{"compound": "Rb3Ce2PuS6", "space_group": "C2/m", "method": "r2SCAN+rVV10", "sizes of spin moments (with spin-orbit coupling, Ce) [μB]": 0.99, "sizes of spin moments (with spin-orbit coupling, Pu) [μB]": 4.57, "net spin moment (with spin-orbit coupling) [μB per formula unit]": 6.84}
{"compound": "intermetallic SrLaSn2", "space_group": "Pmc21", "method": "DFT (r2SCAN)", "plasma frequency [eV]": 2.30, "rms Fermi velocity [×10⁵ m/s]": 3.25, "resistivity times mean free path [×10⁻¹⁶ Ω m²]": 34.4, "lowest plasma frequency [eV]": 1.39, "highest plasma frequency [eV]": 3.43, "resistivity times mean free path along best axis [×10⁻¹⁶ Ω m²]": 17.0}
{"compound": "intermetallic CaLaNi4Sn2", "space_group": "P-6m2", "method": "DFT (r2SCAN)", "states at the Fermi level per eV per atom of its element (Ca 3d)": 0.24, "states at the Fermi level per eV per atom of its element (La 5d)": 0.62, "states at the Fermi level per eV per atom of its element (La 4f)": 0.056, "states at the Fermi level per eV per atom of its element (Ni 3d)": 0.59, "states at the Fermi level per eV per atom of its element (Sn 5s)": 0.022, "states at the Fermi level per eV per atom of its element (Sn 5p)": 0.53}
{"compound": "Mg2IrB6 (magnesium iridium boride)", "space_group": "Pbam", "method": "DFT (r2SCAN)", "interband onset [eV]": 0.50, "sunlight absorbed by an opaque piece [%]": 61, "daylight through a 10 nm film [%]": 32, "width of hyperbolic range [eV]": 0.00, "mean interband ε2 from 800 to 2500 nm": 3.4}